First-principles data

* Se vacancy with added 2 F near the interface of amorphous HfO2 on monolayer WSe2, 1.6 Å into the monolayer WSe2 from interface 1: TASK (remark: one site in one model; shallow levels aren't counted) stable defect charge at EF = EV of 1L-WSe2 0.00 e, energetically most favourable defect charge with the Fermi level at the CB edge of a single WSe2 layer -1 e